- intermediate of the gas-phase ligand exchange Co(tmeda)Cl2 + BH3 → CoH(tmeda)Cl + BH2Cl, quartet, with both the old and the new bonds; tmeda: tetramethylethylenediamine: ωB97M-V//ωB97X-D3(BJ) (remark: not checked against measurements) H_rel (298 K, separated reactants as zero) -72.2 kJ/mol
- bare W(110) vs. methylated a-SiO₂ as a SiOCH model (2.8 nm⁻² Si-CH₃, 1.4 nm⁻² OH), initial uptake of bis(ethylcyclopentadienyl)ruthenium after the inhibitor 3-hexyne (100 Pa; a layer with a one-molecule gap in each cell wherever it stays), precursor pressure of 10 Pa: transition-state theory on rev-vdW-DF2//r²SCAN+rVV10 (no better than guessing on published processes) (remark: this method missed its lab check on sticking probabilities; first steps on ideal surfaces, not a film's selectivity; one patch of a glass that a learned potential made; the limits are for a further step that takes 1 s or no time; the slab may have a lower form; this approach missed its lab check on selectivity; uptake on SiOCH may be too high; uptake on W(110) may be too low) lower bound on log10(r_uptake on W(110) / r_uptake on SiOCH) at 150 °C 12.3, upper limit of the log10 uptake-rate ratio W(110)/SiOCH at 150 °C 15.3
- pristine W(110), methoxo(methyl)bis(methylcyclopentadienyl)hafnium adsorbed on a full inhibitor layer of trimethoxy(propyl)silane (bound by Si(nPr)(OMe)3 → SiC5H13O2* + CH2O* + ½ H2; 2.0 per nm²), supercell area 1.48 nm², p_gas = 10 Pa: transition-state theory on rev-vdW-DF2//r²SCAN+rVV10 (remark: not checked against measurements; with estimated vibrations) base-10 logarithm of the equilibrium fractional coverage of the intact adsorbate at 250 °C, without reactions -6.0
- N₂O/monoclinic HfO₂(1̄11) adsorption system, bare surface, non-dissociative adsorption, θ = 0.76 nm⁻²: HSE06-D3//r²SCAN+rVV10 adsorbate binding energy E_b (more negative = stronger binding) -0.52 eV